| formula | symmetry | theory | Fröhlich effective mass for holes [m_e] | electron Fröhlich mass [m_e] |
|---|---|---|---|---|
| tetragonal Ga<sub>2</sub>MgSiN<sub>4</sub> | I-42m, No. 121 | r2SCAN | 1.2 | 0.28 |